monolayer SnS2 on PdBi2 by r2SCAN+rVV10 with HSE06 band edges (remark: this method failed a lab check: a barrier's change between two contacts, against spectra) -> Schottky barrier to the conduction band 0.191 eV, Schottky barrier to the valence band 2.273 eV
Pd(001)/SnO₂(101) (rutile type) interface by r2SCAN+rVV10 -> interface spacing 1.66 Å
In(101) on NiSi(111) (MnP structure) by r2SCAN+rVV10 -> separation work 1.84 J m-2, Wad (capped at 2γ_metal) 1.03 J m-2, contact angle (CA) 0 degrees, interface spacing 1.69 Å
a-HfSiO₄ covered by crystalline Ru₃Cu, with 7 O/nm² at the interface by r2SCAN with HSE06 band edges (remark: a learned potential made the glass; doubtful) -> Schottky barrier to the valence band 2.695 eV
WTe2 on Mo0.5W0.5Te2 by HSE06 with r2SCAN's spin-orbit shift -> computed band gap of the bottom layer 1.286 eV, computed band gap of the top layer 1.139 eV
AuPb2 on Si(001) by r²SCAN -> interfacial energy γ 0.62 J m-2
a-SiO₂ covered by AuCo by r²SCAN (remark: a learned potential made the glass) -> Φm,eff 4.801 eV, separated-electrode WF 4.938 eV, unrelaxed W_sep 0.181 J m-2
Ho₂O₃(110) on a Dy₂O₃(110) substrate by r2SCAN+rVV10 -> ideal work of separation (W_sep) 3.17 J m-2, closest atomic contact across the interface 2.23 Å, interfacial dipole 0.22 eV
Ba(110)/Sr-ended SrHfO₃(010) (orthorhombic perovskite type) interface by r2SCAN+rVV10 -> interface spacing 2.66 Å
Ru(0001) on TiC(001) (rock salt structure) by r2SCAN+rVV10 -> separation work 3.82 J m-2, Wad (capped at 2γ_metal) 3.82 J m-2, contact angle (CA) 80 degrees, interface spacing 1.53 Å
Fe(110)/NbO(110) (niobium monoxide type) interface by r2SCAN+rVV10 -> separation work 3.47 J m-2, Wad (capped at 2γ_metal) 3.47 J m-2, contact angle (CA) 77 degrees, interface spacing 1.84 Å
CdSnP₂(110) on an AlInP₂(100) [zincblende (110)] substrate by r2SCAN+rVV10 -> ideal work of adhesion 1.91 J m-2, minimum atom–atom separation across the interface 2.33 Å, interfacial dipole -0.13 eV
AlGaN₂(0001̄)–IrGa interface by r²SCAN -> interfacial energy γ 1.95 J m-2
amorphous Y0.8Zr0.2O1.6 on GaSb by r²SCAN (remark: a learned potential made the glass; this method failed its lab check) -> density of the insulating layer 5.006 g cm⁻³, ε_inf (insulator) 3.880
K₀.₅Ag₀.₅Nb₀.₇₅Sb₀.₂₅O₃/CaTiO₃ heterostructure grown on SrTiO₃(001) by a dielectric-dependent hybrid + SOC -> barrier height for holes going from the first layer to the second layer 0.426 eV, computed band gap of the first layer 2.857 eV, computed band gap of the second layer 3.834 eV
4H-SiC(0001̄)–Hf₂Ga interface by r²SCAN -> interfacial energy γ 0.79 J m-2